Calculations on the monoclinic Cu1 Hg1 O2(010) surface [C2/m] (4.5 Å slab) with hybrid DFT (HSE06) (remark: doubtful: it includes the strain energy of another functional's geometry) yield a surface energy γ of 1.4 J/m^2.

Calculations on tetragonal Se4 Sn1 Zn3 [I-42m] with DFT-PBEsol yield a unit cell dimension a of 5.934 angstrom, a unit-cell edge length c of 11.62 angstrom, a theoretical density of 5.117 g/cm3, an average nearest-neighbor distance of 2.507 angstrom and a mean Zn–neighbor distance (4 nearest neighbors) of 2.469 angstrom.

With DFT (LDA), we obtain for Sb substituting for S (3-fold site) in K2SrZn2S4 [C2/m] (1 in 24) (remark: doubtful: it includes the strain energy of another functional's geometry) a ΔE_sub of 3.3 eV.

With DFT-PBEsol, we obtain for VPd5 [Cmmm] an E_f of -0.2 eV atom⁻¹.

With DFT-PBEsol, we obtain for neutral interstitial hydrogen in triclinic Cd3 Pb4 Se1 Te6 [P-1] (28-atom supercell, elemental reference states) a defect formation enthalpy ΔH_f of 1.1 eV.

Calculations on the tetragonal La1 Ni2 P1 Sn1(100) surface [P4/nmm] (6.4 Å slab) with DFT (r2SCAN) yield a WF of 3.5 eV.

With DFT-PBEsol, we obtain for tetragonal Ag2 Mg1 S4 Ti1 [I-4] a calculated band-gap energy of 1.2 eV.

With DFT (r2SCAN), we obtain for the monoclinic C2 Mo2 Nb1 W1(001) surface [P21] (18.2 Å slab) an average nearest-neighbor distance of 2.094 angstrom, a film thickness measured between the outermost atomic centers of 16.78 angstrom and a shortest interatomic distance of 2.009 angstrom.

With DFT (r2SCAN), we obtain for the orthorhombic Co1 Fe1 Ni1(001) surface [Pnma] (7.4 Å slab) a surface energy γ of 2.2 J/m^2.

With hybrid DFT (HSE06), we obtain for the tetragonal Pb3 Se1 Sn2 Te4(100) surface [I4/mmm] (8.9 Å slab) an E_vac − E_CBM of 3.8 eV.

With DFT (r2SCAN), we obtain for BaInSb [Pnma] a unit cell dimension a of 8.454 angstrom, a lattice parameter b of 5.232 angstrom, a unit-cell edge length c of 10.07 angstrom, a theoretical density of 5.576 g/cm3, an average nearest-neighbor distance of 3.098 angstrom and a shortest interatomic distance of 2.919 angstrom.

With hybrid DFT (HSE06), we obtain for a (101) film of Co2 Ni4 Zr1 (film thickness ~11 Å, plane indexed on the ordered lattice) a density of electronic states g(E) within roughly 0.2 eV on either side of the Fermi level of 0.369 states/eV per atom, a spin polarisation of the electronic states near the Fermi level of -20.00 % and a largest on-site spin moment of 2.307 μ_B.